hydroxylated monoclinic HfO2(-111), with 2.3 terminal OH and 2.3 bridging OH per nm², surface O atom (bonded to 2 H and Hf; donating an H bond to O; 0.1 Å above the adsorbate-free surface's top heavy atom) beside reacted 2,2,6,6-tetramethyl-3,5-heptanedione (enol) (split into C11H19O2 (on Hf) and H (on O)), coverage 0.57 per nm²
functional: HSE06 ΔSCF on r2SCAN+rVV10 geometries
remark: its lab check passed, but had no case like this; other products may be lower
core-level O 1s binding energy (from the vacuum level of the adsorbate-free surface, calibrated to one measured line): 539.28 eV
core-level O 1s binding-energy shift (relative to the substrate's own line): 4.08 eV